First-principles data

## Ga4SnO7 (Pmn21)
r²SCAN results
average Bader volume of Ga: 8.9 Å^3
average Bader volume of Sn: 26.9 Å^3
average Bader volume of O: 16.1 Å^3

## YRhPO (P4/nmm)
r²SCAN results
average Bader volume of Y: 13.4 Å^3
average Bader volume of Rh: 16.9 Å^3
average Bader volume of P: 19.1 Å^3
average Bader volume of O: 12.9 Å^3

## orthorhombic Ca-Zr-Rh compound Ca2ZrRh3 (Cmmm)
r²SCAN results
average Bader volume of Ca: 12.6 Å^3
average Bader volume of Zr: 13.5 Å^3
average Bader volume of Rh: 25.0 Å^3

## Y2Au3Sn2 (R-3m)
r²SCAN results
average Bader volume of Y: 15.7 Å^3
average Bader volume of Au: 26.2 Å^3
average Bader volume of Sn: 23.5 Å^3

## tetragonal BaIr2GeAs (I4mm)
r²SCAN results
average Bader volume of Ba: 26.5 Å^3
average Bader volume of Ir: 20.9 Å^3
average Bader volume of Ge: 19.9 Å^3
average Bader volume of As: 20.4 Å^3

## CaSi2 (P63mc)
r²SCAN results
average Bader volume of Ca: 14.6 Å^3
average Bader volume of Si: 25.6 Å^3

## TlAlSe2 (I4/mcm)
r2SCAN+rVV10 results
average Bader volume of Tl: 26.8 Å^3
average Bader volume of Al: 6.3 Å^3
average Bader volume of Se: 35.2 Å^3

## orthorhombic W-Tc-Ir compound WTcIr2 (Cmcm)
r²SCAN results
average Bader volume of W: 12.6 Å^3
average Bader volume of Tc: 13.0 Å^3
average Bader volume of Ir: 16.1 Å^3